CoNiGe2 (space group P21/m) by HSE06 -> E_f -0.02 eV atom⁻¹